According to r2SCAN on r2SCAN+rVV10 geometries, V-doped 2H-WSe2 (P63/mmc, 12.5% of W sites substituted, 2.0×10²¹ cm⁻³) (bulk layered compound, periodic impurities in the neutral charge state, lattice vectors from r2SCAN+rVV10 before doping, SOC off) (remark: not checked against measurements) has a Fermi-surface spectral weight of the unfolded band of 80 %, a V character of the band at the Fermi surface of 25 % and a Fermi-surface band character from the original atom on the dopant site, before substitution of 9.4 %.
According to TASK on r2SCAN geometries, Mg-doped BAs (F-43m, 5.7×10²⁰ cm⁻³, 1.56% of B sites substituted) (non-SOC calculation, ordered array of neutral impurities, host at its undoped r2SCAN lattice constants) (remark: not checked against measurements) has a Fermi-surface spectral weight of the unfolded band of 69 %, a Mg character of the band at the Fermi surface of 1.9 % and a Fermi-surface band character from the original atom on the dopant site, before substitution of 0.7 %.
At the TASK on r2SCAN geometries level, BAs (F-43m) with Ge on 1.56% of the B sites (5.7×10²⁰ cm⁻³) (periodic array of neutral dopants, at the undoped r2SCAN lattice, no spin-orbit coupling) (remark: not checked against measurements) shows a Fermi-surface spectral weight of the unfolded band of 70 %, a Ge character of the band at the Fermi surface of 7.3 % and a Fermi-surface band character from the original atom on the dopant site, before substitution of 0.7 %.
According to TASK on r2SCAN geometries, cubic BN (F-43m) with C on 6.25% of the N sites (5.3×10²¹ cm⁻³) (periodic array of neutral dopants, at the undoped r2SCAN lattice, no spin-orbit coupling) (remark: not checked against measurements) has a Fermi-surface spectral weight of the unfolded band of 65 %, a C character of the band at the Fermi surface of 18 % and a Fermi-surface band character from the original atom on the dopant site, before substitution of 5.3 %.